Calculated properties

| Compound | System | Functional | Remark | Result |
|---|---|---|---|---|
| hydroxylated monoclinic HfO2(-111), with 2.3 terminal OH, 2.3 bridging OH and 2.3 H2O per nm² | reaction O-H* + Si2Cl6 → O-Si(SiCl3)Cl2* + HCl (first ligand exchange; SiCl3 = trichlorosilyl), 1.31 nm² cell | HSE06-D3(BJ)//r2SCAN+rVV10 | r2SCAN+rVV10 missed its lab check on barriers; other bonds change too; the saddle covers only part of the step | Ea from an intermediate 0.38 eV; energy of the activated complex with the isolated reactants taken as zero -0.62 eV; ΔE‡_rev (from an intermediate) 1.15 eV; overall kinetic barrier (largest E_later − E_earlier over all pairs of states, counting desorption) 0.85 eV |
| SiO₂(101)-supported Pd_5 (α-cristobalite phase, 2.4 –OSiMe3 and 2.4 –OH per nm² of surface) | lowest total energy among the structures sampled, no cluster-surface reaction | rev-vdW-DF2 | the same calculation in r2SCAN+rVV10 missed its lab check; an atom lies within the surface; rests on an intact structure that is metastable against reacting with the surface | fragmentation energy into adsorbed clusters of 3 and 2 atoms 1.98 eV |
| sapphire (alumina) | Te dopant on an O site, total magnetization (μB): 1 for q = +3, 0 for q = +2, metastable minimum for q = +2 | DFT-HSE06 | one charge is never the lowest (negative U); from an extrapolated curve; such barriers missed their lab check, and real ones can be far lower | height of the crossing point above the initial-state minimum in the configuration coordinate diagram, electron capture at q = +3 1.77 eV |